Simulation summary

At the r²SCAN level, B on Si's site with added H near the interface of nitrided SiO2 on the polar faces of 4H-SiC (nitrided SiO2/4H-SiC interface 1 (Si face, (0001)), 3.7 Å into the 4H-SiC) (remark: one site in one model; not checked against measurements) shows a ΔEb (positive if bound) with respect to H_i 4.9 Å deep in the 4H-SiC, EF = E_VBM(4H-SiC) of 2.47 eV, a ΔEb (positive if bound) with respect to H_i 4.9 Å deep in the 4H-SiC, EF at midgap(4H-SiC) of 3.18 eV and a binding energy (bound if positive) versus interstitial H at a depth of 4.9 Å in 4H-SiC, Fermi energy at the CBM of 4H-SiC of 0.75 eV.